Simulation summary

Crystal	System	Theory	Remark	Result
amorphous In-Zn oxide (In:Zn = 2:1)	O atom (bonded to 3 In and 1 Zn; 2.80 Å from the defect) at an O vacancy (charge +2; the missing O was bonded to 3 In; nearest metals In at 2.0 Å, In at 2.5 Å, In at 3.4 Å, In at 3.5 Å and In at 3.7 Å)	LAK on r2SCAN geometries	such values missed their lab check; a learned potential made the glass	electric quadrupole coupling constant C_Q of the O-17 nucleus 2.28 MHz
corundum (Al2O3)	C_O–Hf_Al pair, charge -1, atom: C with 3 Al at 1.85 to 1.94 Å and 1 Hf at 1.97 Å, part of the defect	HSE06 ΔSCF on r2SCAN geometries	such values missed their lab check	ΔE_B(C 1s) relative to C_Al (q = +1) -13.33 eV
product complex of the gas-phase silylation MoH2(EtCp)2 + SiH4 → MoH2(EtCp)(SiH3) + EtCpH	singlet; EtCpH: 1-ethylcyclopentadiene	r2SCAN-D4//ωB97X-D3(BJ)	not checked against measurements	relative enthalpy ΔH at 298 K (isolated reactants taken as zero) 0.4 kJ/mol
β-Ga2O3	C_O–Sn_Ga pair, charge 0, spin 1/2, on the Ga site with 6 O at a mean 2.00 Å and the O site with 3 Ga at a mean 1.87 Å, about Cs symmetry, nucleus: O with 3 Ga at 1.84 to 1.97 Å, 2.95 Å from the atom with the most spin	DD-PBE0 on HSE06 geometries	this charge is never the stable one	isotropic ¹⁷O hyperfine constant A_iso -14.8 MHz; axial component of the ¹⁷O hyperfine tensor, (A∥ − A_iso)/2 -4.88 MHz; oxygen-17 quadrupole coupling constant (QCC) 6.56 MHz; net unpaired spin inside the atomic Voronoi polyhedron 0.034 electrons